{"formula": "amorphous InGaZnO₄ quenched at 270 K/ps", "case": "Zn atom (bonded to 3 O; to 4 O without the defect; 1.77 Å from the defect) at an O vacancy (charge 0; the missing O was bonded to 1 In and 2 Zn; nearest metals Zn at 1.4 Å, In at 1.7 Å, Zn at 1.8 Å, In at 3.2 Å and Zn at 3.5 Å)", "xc": "HSE06 on r2SCAN geometries", "remark": "such values missed their lab check; a learned potential made the glass; the structure isn't a minimum in HSE06", "⁶⁷Zn quadrupole coupling C_Q (eQV_zz/h) [MHz]": -32.4}